Formula & Case & Theory & Remark & Result \\
\hline
gaseous CClBr & name: bromochloromethylene & binary-encounter-Bethe (BEB) theory on G0W0 levels//ωB97X-D3(BJ) & this method missed its lab check & peak total electron-impact ionization cross section 9.43 Å² \\
gaseous In(CH2Ph)Cl2 & name: (benzyl)dichloroindium & binary-encounter-Bethe (BEB) theory on G0W0 levels//ωB97X-D3(BJ) & this method missed its lab check & peak total electron-impact ionization cross section 27.4 Å² \\
gaseous GaBr2I & name: dibromoiodogallium & binary-encounter-Bethe (BEB) theory on Hartree-Fock orbitals with an ωB97M-V threshold & this method missed its lab check & peak total electron-impact ionization cross section 15.1 Å² \\
gaseous TeMe(CF3) & name: methyl(trifluoromethyl)tellurium & binary-encounter-Bethe (BEB) theory on Hartree-Fock orbitals with an ωB97M-V threshold & this method missed its lab check & peak total electron-impact ionization cross section 11.3 Å² \\
gaseous Zn(NMe2)2 & name: bis(dimethylamido)zinc & binary-encounter-Bethe (BEB) theory on G0W0 levels//ωB97X-D3(BJ) & this method missed its lab check & peak total electron-impact ionization cross section 20.2 Å² \\
gaseous Ge(SH)3 & name: tris(sulfanyl)germanium & binary-encounter-Bethe (BEB) theory on Hartree-Fock orbitals with an ωB97M-V threshold & this method missed its lab check & peak total electron-impact ionization cross section 15.2 Å² \\
gaseous AlMe(OMe) & name: methoxo(methyl)aluminium & binary-encounter-Bethe (BEB) theory on Hartree-Fock orbitals with an ωB97M-V threshold & this method missed its lab check & peak total electron-impact ionization cross section 10.5 Å² \\
gaseous Zr(OiPr)3 & name: triisopropoxozirconium & binary-encounter-Bethe (BEB) theory on G0W0 levels//ωB97X-D3(BJ) & not checked against measurements & peak total electron-impact ionization cross section 37.5 Å²; electron energy at the peak of the ionization cross section 76 eV \\